Simulation summary

We ran DFT (LDA) on AuInNi2 in P4/mmm (on the lattice of Pd2AuIn) (remark: doubtful) and found that its average Fermi velocity is 2.879 10⁵ m/s.

When CoGeSn in F-43m is calculated with hybrid DFT (HSE06), the average DOS within approximately ±0.2 eV of the Fermi level is 0.402 states/eV per atom and the average Fermi velocity is 7.602 10⁵ m/s.

When Ba2O6SeSr in Fm-3m is calculated with AM05, the average volume per atom is 14.8 Å³/atom.

When ordered Ti0.5Zr0.5Cu in P4mm (on the lattice of HfZrCu2) is calculated with DFT (r2SCAN), the average DOS within approximately ±0.2 eV of the Fermi level is 0.665 states/eV per atom and the average Fermi velocity is 3.826 10⁵ m/s.